Crystal	Space group	Case	Method	Remark	Result
rhombohedral Ba2PtNi(11-20) surface	R3m	d_slab = 6.5 Å	DFT (PBEsol)	-	E_surf 0.68 J m⁻²
hexagonal HfAuIn	P-6m2	point defect Ag_Au, on 1 of 12 sublattice sites	SevenNet-l3i5 (machine-learned potential)	-	substitution energy E_sub 0.48 eV
monoclinic Y4SbAsSe2	P2/m	point defect Ga_As, on 1 of 4 sublattice sites	r2SCAN meta-GGA	-	N(E) within ~0.4 eV of E_F 0.309 states/eV per atom
tetragonal KGdTe4	P4/nbm	-	HSE12s	-	theoretical bandgap energy 0.49 eV
NiAs-type PtSn	P63/mmc	substitutional vanadium on the tin site, on 1 of 16 sublattice sites	r2SCAN meta-GGA	doubtful: the run may have ended in a false, metastable or unconverged electronic or spin state	N(E) within ~0.4 eV of E_F 0.408 states/eV per atom; degree of spin polarisation around E_F 14.06 %; net μ_spin per cell 2.372 μ_B; largest local magnetic moment (spin contribution) 2.220 μ_B
Sr2Mn2OSe2F2	I4/mmm	Bi substituting for Se, 1 in 8	r2SCAN+rVV10	doubtful	net μ_spin per cell 0.111 μ_B; largest local magnetic moment (spin contribution) 4.106 μ_B
tetragonal Ba4PBiO	I4mm	point defect Sb_Bi, on 1 of 5 sublattice sites	MACE-MPA-0 (machine-learned potential)	-	substitution energy E_sub -0.27 eV
CsInBr3	R-3	neutral Br vacancy, 30-atom cell	DFT (PBEsol)	-	theoretical E_gap (HOMO-LUMO) 0.000 eV; theoretical widest band gap in the vicinity of the Fermi level 0.261 eV